monoclinic Lu2AgLiTe4 (#10) / HSE06 hybrid DFT / excess enthalpy over a mechanical mixture of P-3m1 LiLuTe2 and P-3m1 AgLuTe2: 1.198 meV per atom